## Nb2Rh3 [I4/mmm]
r²SCAN results
average DOS within approximately ±0.2 eV of the Fermi level: 0.747 states/eV per atom

## LuOs2Ge2 [I4/mmm]
PBEsol+SOC results
average DOS within approximately ±0.2 eV of the Fermi level: 0.669 states/eV per atom

## tetragonal Ag3Ni [I4/mmm]
PBEsol+SOC results
remark: doubtful: the average over energy may be far from the value at the Fermi level itself, and can even change the other way
average DOS within approximately ±0.2 eV of the Fermi level: 0.540 states/eV per atom

## rhombohedral niobium disulphide [R-3m], (0001) in-plane biaxial strain of +2.4%, no out-of-plane cell relaxation
r2SCAN+D3(BJ) results
average DOS within approximately ±0.2 eV of the Fermi level: 0.684 states/eV per atom
mean carrier speed at the Fermi energy: 4.141 10⁵ m/s
energy relative to the unstrained structure: 13.61 meV atom⁻¹
⟨σ_∥⟩ (tension positive): 4.308 GPa

## hexagonal CoGeNi3Si [P-6m2]
HSE results
average DOS within approximately ±0.2 eV of the Fermi level: 0.364 states/eV per atom

## tetragonal Al3HgIr4 [P4/mmm], with the lattice vectors of Ir4HgGa3
r²SCAN results
average DOS within approximately ±0.2 eV of the Fermi level: 0.354 states/eV per atom

## YRu [P63/mmc]
rev-vdW-DF2+SOC results
average DOS within approximately ±0.2 eV of the Fermi level: 0.440 states/eV per atom

## cubic tin(II) sulfide [Pm-3m]
r²SCAN results
average DOS within approximately ±0.2 eV of the Fermi level: 0.465 states/eV per atom
mean carrier speed at the Fermi energy: 5.748 10⁵ m/s

## orthorhombic Co4FePd [Pmm2]
DFT-LDA results
average DOS within approximately ±0.2 eV of the Fermi level: 0.984 states/eV per atom
spin polarization near E_F: -60.36 %
VRH shear modulus G: 104.5 GPa
VRH-averaged elastic modulus E: 274.4 GPa
maximum atom-resolved spin moment: 2.588 μB
M_orb for the most magnetic atomic species: 0.067 μB

## tetragonal FeVW [P4/nmm]
LAK results
remark: doubtful
average DOS within approximately ±0.2 eV of the Fermi level: 0.409 states/eV per atom
spin polarization near E_F: 3.63 %
maximum atom-resolved spin moment: 2.952 μB

## NbPt [Pmma]
r2SCAN-L results
average DOS within approximately ±0.2 eV of the Fermi level: 0.865 states/eV per atom
mean carrier speed at the Fermi energy: 4.141 10⁵ m/s

## tetragonal CoRu3Si5W [P4mm], (001) plane strained biaxially by +2.4%
r²SCAN results
average DOS within approximately ±0.2 eV of the Fermi level: 0.456 states/eV per atom
energy relative to the unstrained structure: 19.00 meV atom⁻¹
⟨σ_∥⟩ (tension positive): 10.40 GPa

## RuRhNi3Al5 [P4mm]
BLYP results
average DOS within approximately ±0.2 eV of the Fermi level: 0.438 states/eV per atom

## monoclinic C2Ge2Si3Zr [Cm], at 1.5 GPa
r²SCAN results
average DOS within approximately ±0.2 eV of the Fermi level: 0.121 states/eV per atom

## tetragonal Cs2F5NbORb [I4mm], (100) plane strained biaxially by +1%
TM results
average DOS within approximately ±0.2 eV of the Fermi level: 0.549 states/eV per atom

## tetragonal SbV2 [I4/mmm]
vdW-DF-C09 results
average DOS within approximately ±0.2 eV of the Fermi level: 0.942 states/eV per atom
mean carrier speed at the Fermi energy: 3.141 10⁵ m/s

## Ge3SiC2 [P1], at 5 GPa
GGA-PBEsol results
average DOS within approximately ±0.2 eV of the Fermi level: 0.127 states/eV per atom

## orthorhombic CoCr [Pnma], at 5 GPa
r²SCAN results
average DOS within approximately ±0.2 eV of the Fermi level: 1.114 states/eV per atom

## trigonal CMn6N2 [P-31m], at 10 GPa
HISS results
average DOS within approximately ±0.2 eV of the Fermi level: 0.195 states/eV per atom
spin polarization near E_F: 91.92 %
maximum atom-resolved spin moment: 4.050 μB

## orthorhombic B4V3 [Immm]
r2SCAN+rVV10 results
average DOS within approximately ±0.2 eV of the Fermi level: 0.386 states/eV per atom

## ZnGa3 [P4/mmm]
AM05 results
average DOS within approximately ±0.2 eV of the Fermi level: 0.396 states/eV per atom
mean carrier speed at the Fermi energy: 11.88 10⁵ m/s

## monoclinic LiO6Zr3 [Cm]
DFT-LDA results
average DOS within approximately ±0.2 eV of the Fermi level: 0.423 states/eV per atom

## tetragonal BOSbV [P4/nmm]
r²SCAN results
average DOS within approximately ±0.2 eV of the Fermi level: 0.412 states/eV per atom
spin polarization near E_F: 73.73 %
maximum atom-resolved spin moment: 2.403 μB

## monoclinic Ge3Nb2Zr2 [C2/m], (001) in-plane biaxial strain of +2.25%, no out-of-plane cell relaxation
r2SCAN+SOC results
average DOS within approximately ±0.2 eV of the Fermi level: 0.419 states/eV per atom

## cubic AlCoMnRh [F-43m]
HSE12s results
average DOS within approximately ±0.2 eV of the Fermi level: 0.417 states/eV per atom
spin polarization near E_F: -20.55 %
maximum atom-resolved spin moment: 4.325 μB

## Ni3AgSn2Sb [Cm], +1.5% biaxial strain in the (100) plane
HISS results
average DOS within approximately ±0.2 eV of the Fermi level: 0.268 states/eV per atom
energy relative to the unstrained structure: 3.831 meV atom⁻¹
⟨σ_∥⟩ (tension positive): 2.518 GPa

## orthorhombic Ni2Te [Cmcm]
vdW-DF-cx results
average DOS within approximately ±0.2 eV of the Fermi level: 1.174 states/eV per atom

## tetragonal Al8W [I4/mmm], (001) plane strained biaxially by -1%
GGA-PBEsol results
average DOS within approximately ±0.2 eV of the Fermi level: 0.497 states/eV per atom
energy relative to the unstrained structure: 1.850 meV atom⁻¹
⟨σ_∥⟩ (tension positive): -1.902 GPa

## tetragonal ruthenium oxide [P4_2/mnm], (001) plane strained biaxially by -2%
optB88-vdW results
average DOS within approximately ±0.2 eV of the Fermi level: 0.562 states/eV per atom
energy relative to the unstrained structure: 11.45 meV atom⁻¹
⟨σ_∥⟩ (tension positive): -8.867 GPa

## tetragonal MoRh [P4/mmm], (001) plane strained biaxially by -2.4%
GGA-PBEsol results
average DOS within approximately ±0.2 eV of the Fermi level: 0.555 states/eV per atom
mean carrier speed at the Fermi energy: 7.177 10⁵ m/s
energy relative to the unstrained structure: 27.07 meV atom⁻¹
⟨σ_∥⟩ (tension positive): -13.24 GPa

## hexagonal Ni7Pd2 [P-62m]
r²SCAN results
average DOS within approximately ±0.2 eV of the Fermi level: 1.258 states/eV per atom
spin polarization near E_F: -78.51 %
maximum atom-resolved spin moment: 0.874 μB

## monoclinic AuF5Hg [C2/m]
SCAN+rVV10 results
average DOS within approximately ±0.2 eV of the Fermi level: 0.388 states/eV per atom